compound  symmetry  system  functional  theoretical band-gap energy [eV]
Sn3S4Se2  Cm  -2.25% biaxial strain in the (001) plane  r2SCAN+D3(BJ)  1.18